Formula	Space group	Theory	Remark	Result
trigonal Ba3O2Br (11-22)	P-3m1	DFT-r2SCAN	-	surface energy 0.28 J/m²
wurtzite-derived Zn2PN3	-	DFT-r2SCAN	-	mean electron effective mass 0.34 electron masses
orthorhombic BaNd2NiO5	Immm	DFT-HSE06	4f moments left out	largest atomic moment 1.64 μB; magnetisation 0.00 T; lead of parallel spins over the best other order -51 meV per magnetic atom
monoclinic Fe2Co13 (312)	C2/m	DFT-r2SCAN	-	work function 4.86 eV